Simulation summary

elementary step *AlF + *H → *Al + *HF over Ir(111) by harmonic transition-state theory on rev-vdW-DF2 (remark: this method missed its lab check on barriers; a lower minimum lies just before the saddle; no saddle was found on the path) → log10 of the forward rate constant in s⁻¹ at 200 °C, per site at unit coverages -11.8, log10 of the forward rate constant in s⁻¹ at 300 °C, per site at unit coverages -7.1, log10 of the forward rate constant in s⁻¹ at 400 °C, per site at unit coverages -3.8
wurtzite AlN containing 8.33 at.% ytterbium relative to total cations, stress-free, one quasi-random Al44Yb4N48 cell, single domain by r2SCAN+rVV10 → clamped-ion piezoelectric constant e33 -0.45 C/m², internal-strain contribution to the piezoelectric constant e33 2.17 C/m², C33 at fixed internal atomic coordinates 440 GPa
initially bare monoclinic ZrO2(-111), after replacing 3.0 O per nm² by S, 1.33 nm² cell by r2SCAN+rVV10 (remark: from a provisional projection) → ⟨ICOHP⟩ of intact Zr–O back bonds, before modification, surface Zr sites taking up 1 added S -4.31 eV, mean ICOHP of the intact Zr–O back bonds after modification, for surface Zr bonded to 1 added S -4.40 eV
monoclinic HfO2 in P21/c, Zr on Hf's site next to a vacancy of O, on the O site with 4 Hf neighbours at a mean 2.20 Å, net spin 0 μB at charge 0 and 1 μB at charge -1 by DD-r2SCAN + one-dimensional multiphonon theory with HSE06 coupling (remark: from an extrapolated curve; such values missed their lab check badly, and real capture can be far faster) → electron trapping cross-section at 300 K, direct multiphonon mechanism, trap charge 0 before capture 1.4e-14 cm²
amorphous In-Ga oxide (In:Ga = 2:1), O atom (neighbours Ga at 1.88 Å (which has 5 O), Ga at 2.04 Å (5 O), In at 2.15 Å (6 O); 2.49 Å from the defect) at an O vacancy (charge 0; the missing O was bonded to 1 In and 2 Ga; nearest metals Ga at 2.0 Å, In at 2.1 Å, Ga at 2.3 Å, In at 2.4 Å and In at 3.2 Å) by DFT-r2SCAN (remark: such values missed their lab check; a learned potential made the glass) → ¹⁷O quadrupolar coupling constant C_Q 2.26 MHz, asymmetry η$_{Q}$ of the quadrupole coupling tensor 0.21
alpha-quartz SiO$_{2}$, $\mathrm{F_{O}}$–$\mathrm{Mg_{Si}}$ complex, charge 0, spin 1/2, about C1 symmetry, nucleus: Si with 4 O at 1.59 to 1.67 Å, 1.67 Å from the atom with the most spin by DFT-HSE06 (remark: HSE06, which gave the structure, may spread the hole too far; the isotropic part lacks core polarization) → weakest principal silicon-29 hyperfine coupling 31.4 MHz, median-magnitude eigenvalue of A(²⁹Si) 33.4 MHz, largest-magnitude principal value of the ²⁹Si hyperfine tensor 34.3 MHz
InGaZnO$_{4}$ (amorphous, low density, 5.53 g/cm³), In atom (neighbours O at 2.06, 2.08, 2.17 and 2.25 Å; H at 1.88 Å; nearest metal In at 3.09 Å; 1.88 Å from the defect) at an O vacancy holding one H (charge +1; as H on metal; the missing O was bonded to 2 In and 1 Ga; nearest metals In at 2.0 Å, In at 2.2 Å, Ga at 2.9 Å, Ga at 3.1 Å and Zn at 3.2 Å) by r2SCAN ΔSCF (remark: not checked against measurements; a learned potential made the glass; without the cell's charged background, about 0.2 eV higher per unit of positive charge) → In 3d core-level binding energy shift relative to the In average in the defect-free film 0.15 eV
elementary step CH$_{3}$C(C)(CH$_{3}$)NH$_{2}$* + * → CH$_{3}$C(C)(CH$_{2}$)NH$_{2}$* + H* on Co(0001) by harmonic transition-state theory on r2SCAN+rVV10//rev-vdW-DF2 (remark: the same calculation in rev-vdW-DF2 missed its lab check on barriers; the barrier may be too low, as DFT didn't follow the whole path) → 200 °C forward rate constant, log10(k/s⁻¹) 0.5, 300 °C forward rate constant, log10(k/s⁻¹) 2.6, 400 °C forward rate constant, log10(k/s⁻¹) 4.1, base-10 logarithm of the per-site reverse rate constant in s⁻¹ at 300 °C and unit coverages 4.5
diamond cubic Si in Fd$\bar{3}$m, $\mathrm{Bi_{Si}}$ by DFT-HSE06 → nearest-neighbour distance d$_{NN}$ of Bi (neighbour: Si), charge +1 2.58 angstrom, off-center distance of the Bi dopant, charge state +1 0.05 angstrom
gas-phase dissociation GaMe(OH2)⁻ (in loosely held pieces) → Ga(OH2) + CH3⁻ by ωB97M-V//ωB97X-D3(BJ) (remark: not checked against measurements; more diffuse functions might bind the anion more; the ion is at best metastable; a dipole-bound anion wouldn't show in this basis) → ΔE$_{diss}$(0 K) 2.62 eV
cyclo-CH(CH$_{2}$CH$_{3}$)CH$_{2}$CH$_{2}$CH$_{2}$CH$_{2}$CH$_{2}$_ads at the Ru(10$\bar{1}$5) surface by detailed balance with unit sticking on rev-vdW-DF2 (remark: this method missed its lab check on binding energies) → log10 of the desorption rate constant in s⁻¹ at 200 °C 4.8, log10 of the desorption rate constant in s⁻¹ at 300 °C 7.0, log10 of the desorption rate constant in s⁻¹ at 400 °C 8.4
the gas-phase dissociation CoI(CO)3 → CoI(CO)2 + CO by ωB97M-V//ωB97X-D3(BJ) (remark: not checked against measurements; a ground state's spin is unsure) → dissociation energy at 0 K 0.85 eV